DFT results

r2SCAN+rVV10 run on M-phase (P21/c) ZrO2 (110) film with 8 layers of metal ions and vacuum on both sides, biaxial strain ε = +3%, bare surfaces (remark: not checked against measurements) finished: surface energy (mean of both faces, relative to the equally strained crystal) = 1.60 J/m², energy relative to the bulk monoclinic (P21/c) phase without strain = 573.5 meV per cation, energy of the equally strained crystal that it was cut from relative to the bulk monoclinic (P21/c) phase without strain = 61.8 meV per cation, magnitude of the difference between its faces' vacuum levels = 0.00 eV
HSE06 on r2SCAN+rVV10 geometries run on freestanding HfO2 membrane with (101) faces and 6 cation layers, derived from the polar oIII polymorph (Pca2_1), c-axis polarization, 1×2 surface periodicity, positive face gaining and negative face losing 1 O²⁻ per 73 Å² (remark: not checked against measurements) finished: surface energy (mean of both faces) = 1.72 J/m², energy relative to the bulk monoclinic (P21/c) phase = 725.0 meV per cation, energy of the crystal that it was cut from relative to the bulk monoclinic (P21/c) phase = 72.4 meV per cation, energy change from the bare film (per pair of charges put on the faces, negative if favorable) = -1.837 eV, vacuum level at the polarization's positive face minus that at its negative face = 0.31 eV, change in ionisation energy from the bare film (from the bulk band edge, mean of both faces) = 0.15 eV